{"formula": "Ti2SnO6", "sg": "P-31m", "xc": "GGA-PBEsol", "B_0 [GPa]": 210}
{"formula": "GaAl3BP5", "sg": "R3m", "case": "+2% biaxial strain in the (0001) plane", "xc": "GGA-PBEsol", "cell volume per atom [Å^3/atom]": 19.2}
{"formula": "La3Cu2", "sg": "Fmmm, #69", "xc": "r2SCAN meta-GGA", "near-Fermi-level density of states (DOS, window half-width ≈ 0.4 eV) [states/eV per atom]": 1.054}
{"formula": "ordered MoS0.5Se1.5", "sg": "C2/m, #12", "case": "at the lattice parameters of Zr2SSe3", "xc": "HSE06 hybrid DFT", "net magnetization [μB per atom]": 0.49}